monoclinic Cd3SnSi2O8 (C2/m)
functional: Hartree-Fock
median photon energy of the optical transitions: 16.56 eV

rhombohedral BaBi2O4 (R-3m)
functional: HSE06+D3
elastic stiffness coefficient c33: 33.82 GPa
elastic stiffness coefficient c44: 3.35 GPa
Voigt-Reuss-Hill Poisson ratio ν_VRH: 0.412

tetragonal MgYAg2 (P4/mmm)
functional: PET-OMat-S (machine-learned potential)
lowest optical phonon frequency at Γ (imaginary shown as negative): 81.74 cm-1

trigonal LiScSe2 (P3m1)
functional: hybrid DFT (HSE06)
calculated energy gap: 2.4 eV

tetragonal ordered Mg0.2Zn0.8S0.2Te0.8 (I-4m2)
functional: mTASK
calculated energy gap: 2.8 eV

cubic SrTiO3 (Pm-3m), +4.5% shear strain between [001] and [110]
functional: vdW-DF-C09
mh* (harmonic average over directions): 1.206 m0
E_strained − E_unstrained: 9.193 meV per atom
shear stress: 5.538 GPa

monoclinic Cd4Zn2S3Te3 (Cm), +1% biaxial strain in (001), no Poisson relaxation
functional: GW (G0W0 from r2SCAN)
calculated energy gap: 1.1 eV

rhombohedral As2S2Se (R-3m)
functional: HSE06+D3(BJ)
remark: doubtful
average electron effective mass: 0.19 m0

monoclinic PNO2F6 (C2/m)
functional: rev-vdW-DF2
length of lattice vector b: 5.592 Å
density: 2.697 g/cm3
average nearest-neighbor distance: 1.487 Å
conventional unit cell angle β: 91.28 °

orthorhombic In2O3 (Cmc2_1), +3% biaxial strain in (001), no Poisson relaxation
functional: evGW0@r2SCAN
calculated energy gap: 2.6 eV
experimental value: unstrained In2O3 (cubic, Ia-3): band gap 2.8 eV (direct)

ZnFe2Se4 (C2/m)
functional: hybrid DFT (HSE06)
calculated energy gap: 0.0 eV

triclinic Ag2BiGaSe4 (P-1), chemically ordered, P-1
functional: DFT (r2SCAN)
E_f: -0.4 eV per atom